Simulation summary

Within PBE0-D3(BJ)//ωB97X-D3(BJ), gas-phase ligand exchange between MoH₃Cl₂ and SiH₄ to form MoH₄Cl and SiH₃Cl (remark: not checked against measurements) is found to have a molar reaction enthalpy Δ_rH at T = 298 K of 68.6 kJ mol⁻¹.
Within DFT (PBEsol), sphalerite-structure AlN:(Mg,Zr) with 25 at.% Mg and 25 at.% Zr relative to all cations (stress-free, one quasi-random Al24Mg12Zr12N48 cell) (remark: not checked against measurements) is found to have a total energy difference with respect to the wurtzite phase of 165.4 meV per formula unit.
Within DFT (r2SCAN), interstitial Ge (Geᵢ) diffusion in tetragonal Ta₄N₅ (I4/m) is found to have a QTAIM charge of Ge in the ground-state configuration of 1.92 e, a magnetic moment of Ge in the lowest-energy state of 0 μB, a relaxation volume in the lowest-energy state of 7.1 Å³ and a closest Ge-N contact in the lowest-energy structure of 2.04 Å.
Within TASK, a missing Si atom close to the HfSiO₄/Si(001) heterointerface (8.6 Å into the Si from interface 1, the upper (001) face of Si against HfSiO4, at a site bonded to 4 Si) (remark: one site in one model; one charge is only metastable; a nearby site is lower; a lower state of another sort isn't counted; the same calculation in HSE06 missed its lab check) is found to have a +2/+1 trap level above the silicon valence band edge of -0.51 eV.
Within DFT (r2SCAN), interstitial Li (Liᵢ) diffusion in sphalerite (ZnS) (path: the lowest for long-range travel, charge +1) (remark: not checked against measurements) is found to have a lowest eigenvalue of the saddle-point elastic dipole tensor relative to the orientation-averaged ground state (positive for lattice expansion) of -0.9 eV, a second-largest eigenvalue of the migration dipole tensor P_sad − ⟨P_gs⟩, ground state averaged over its orientations, positive sign for dilation of 1.5 eV and a max. principal value of the migration dipole tensor, transition state minus orientational average of the ground state (> 0 for expansion) of 1.5 eV.
Within r2SCAN on HSE06 geometries, the complex formed by the vanadium interstitial and substitutional Au in Si (charge -1, spin 3/2, about C3v symmetry, nucleus: Au with 4 Si at 2.31 to 2.46 Å and 1 V at 2.61 Å, part of the defect, 2.61 Å from the atom with the most spin) (remark: sensitive to the k-mesh) is found to have a spin-up minus spin-down electron count in the atom's Voronoi cell of -0.052 electrons.
GaAlAs2 (P-4m2) with C on 3.12% of the As sites (6.8×10²⁰ cm⁻³) (ordered alloy, periodic array of neutral dopants, at the undoped r2SCAN lattice, no spin-orbit coupling) was studied in TASK on r2SCAN geometries (remark: not checked against measurements), where its conduction band edge shift ΔE_c on doping (lowest split level) equals -0.105 eV, its spectral weight of the lowest sublevel of the split CBM equals 36 %, its shift with doping of the next-to-lowest level of the split conduction band minimum (CBM) equals 0.055 eV, its Bloch spectral weight of the next-to-lowest level of the split CB edge equals 49 %, its energy shift due to doping of the third-lowest-lying level of the split conduction band bottom equals 0.174 eV and its percentage spectral weight of the third-lowest split CBM level equals 13 %.
Within PBEsol ΔSCF on r2SCAN+rVV10 geometries, a surface Si atom (bonded to 3 N, and to C of the adsorbate; 0.2 Å below the adsorbate-free surface's top heavy atom) beside intact adsorbed GaEt3 on bare β-Si3N4(0001) (coverage 0.67 per nm²) (remark: its lab check passed, but had no case like this; the surface is metastable, as it has a lower form; partly dissociated, with a bond stretched by over 18%; at best metastable, as a reacted form is lower) is found to have a Si 2p3/2 core-level binding energy (CLBE, from the surface's pre-adsorption vacuum level, aligned to one measured peak) of 106.09 eV and a Si 2p3/2 chemical shift referenced to the substrate's own Si 2p3/2 line of -0.64 eV.
An O atom (bonded to 2 In and 1 Zn; to 2 In and 2 Zn without the defect; 2.84 Å from the defect) at an O vacancy holding one H (charge -1; as H on metal; the missing O was bonded to 3 Zn; nearest metals Zn at 1.7 Å, Zn at 1.7 Å, Zn at 2.8 Å, Zn at 3.1 Å and In at 3.1 Å) in amorphous InZnO_x (In/Zn = 1/2) was studied in LAK on r2SCAN geometries (remark: such values missed their lab check; a learned potential made the glass; it may ionize in a larger cell; metals trap two of the electrons, and in HSE06 such forms are almost never as stable as charge +1; includes a lasting rearrangement of the glass), where its C_Q(¹⁷O) equals 3.36 MHz.
C-doped AlAs (F-43m, 3.4×10²⁰ cm⁻³, 1.56% of As sites substituted) (periodic array of neutral dopants, at the undoped r2SCAN lattice) was studied in DFT (r2SCAN) (remark: not checked against measurements), where its SOC correction to E_V − E_F in a rigid-band model of the pristine host at equal hole density equals 0.065 eV.
Within optB88-vdW//rev-vdW-DF2, HfI3 adsorbed on Hf/N-terminated HfN(100) (remark: the same calculation in rev-vdW-DF2 missed its lab check on binding energies) is found to have an adsorption free energy in the harmonic approximation at 200 °C and 10 Pa of -3.25 eV, an adsorption free energy in the harmonic approximation at 300 °C and 10 Pa of -2.96 eV and an adsorption free energy in the harmonic approximation at 400 °C and 10 Pa of -2.67 eV.
Ge-Ge bond cleavage by F⁻ in the germanium cluster model Ge(GeH₃)(OH)₂-GeH₃ in water (1 further explicit water, etchant at 1 mol/L, associative path) was studied in ωB97M-V/SMD//B3LYP-D4 (remark: this method missed its lab check; with so few waters the barrier may be far off; ωB97M-V's barriers for Ge and SiGe are far above those from measured etch rates), where its ΔG‡ at 25 °C (maximum rise in G from the reactants or any prior minimum) equals 81.2 kJ mol⁻¹, its log10 of the reaction rate per bond in 1/s from the Eyring equation at 25 °C with 1 M etchant equals -1.4 and its log_10 of the second-order transition-state theory rate constant per bond in M⁻¹ s⁻¹ (25 °C, dilute limit) equals -1.2.